Calculated properties

With a learned potential, in random cells that it relaxed and DFT didn't, we obtain for HfCo$_{2}$Si$_{2}$ (I4/mmm) (pair: Co Si) a chemical ordering energy from an ML potential on its own optimized structures, without DFT reoptimization of 346 meV per atom. With a learned potential, in random cells that it relaxed and DFT didn't, we obtain for ordered PtCd$_{0.5}$Zn$_{0.5}$ (P4/mmm) (pair: Cd Zn) a chemical ordering energy from an ML potential on its own optimized structures, without DFT reoptimization of 40 meV per atom.